formula, space group, case, experimental value, functional, remark, result
tetragonal MgNb2Ru3, #123, -, -, DFT-PBEsol, -, volume 15.4 Å³ per atom
tetragonal ordered Mg0.5Zn0.5O, #115, -4.5% isotropic strain within the (001) plane, -, DFT-PBEsol, -, volume 11.5 Å³ per atom
rhombohedral HfSe2 (hafnium diselenide), #166, at 2 GPa, "HfSe2 (phase not stated) at ambient pressure: band gap = 1.13 eV (indirect, bulk)", rev-vdW-DF2, doubtful: two programs disagree under rev-vdW-DF2, calculated band gap 0.03 eV
rhombohedral Sb3Se2, #166, "-3.6% (0001) biaxial strain, out-of-plane dimension fixed", -, GAM, without LO-TO splitting, top optical phonon 190 cm⁻¹
orthorhombic TiCoCuAl, #25, -, -, DFT-PBEsol, without LO-TO splitting, top optical phonon 358 cm⁻¹
orthorhombic CoBiTe, #31, -, -, DFT-r2SCAN, -, volume 22.3 Å³ per atom
tetragonal HfMoN, #129, -, -, PET-MAD-S 1.6 (machine-learned potential), without LO-TO splitting, top optical phonon 592 cm⁻¹
cubic CsRbTe, #216, -, -, DFT (LDA), -, energy of formation -1.04 eV per atom
tetragonal TiAuIn2, #123, [001] axis strained uniaxially by -2.4%, -, HSE12s+SOC, -, calculated band gap 0.00 eV
rhombohedral AuTaO3, #167, cell parameters taken from AgTaO3, -, DD-RSH-CAM, -, calculated band gap 2.65 eV
MgLiAgTiSe4, I-4, -, -, r2SCAN+D3(BJ)-ATM, doubtful: it includes the strain energy of another functional's geometry, energy of mixing from MgAg2TiSe4 and MgLi2TiSe4 in the I-4 structure -3.201 meV/atom
TiRuTe, F-43m, -, -, DFT-r2SCAN, -, density 8.070 g/cm³; mean distance to the nearest neighbour 2.644 Å; lattice constant a 6.106 Å; mean distance from the Ru site to its 8 nearest neighbours 2.644 Å
hexagonal RuCu3, #187, -, -, DFT-PBEsol, -, bulk modulus 202 GPa
orthorhombic W3Mn, #65, -, -, DFT-r2SCAN, without LO-TO splitting, top optical phonon 252 cm⁻¹
monoclinic MgHgZnCdTe4, #8, "-3% (010) biaxial strain, out-of-plane dimension fixed", -, DFT-HSE06, -, lowest optical phonon at the zone centre (negative if imaginary) 23.03 cm⁻¹
orthorhombic RbCN, #59, cell parameters taken from KCN, -, DFT-PBEsol, -, static permittivity 3.9